DFT results

## FeNbV2 (space group P4/mmm, no. 123)
DFT-PBEsol results
remark: without LO-TO splitting
highest-frequency Γ mode without LO–TO splitting: 295 cm^-1

## WSnK2O6 (space group Fm-3m, no. 225)
PET-MAD-S 1.6 (machine-learned potential) results
remark: without LO-TO splitting
highest-frequency Γ mode without LO–TO splitting: 888 cm^-1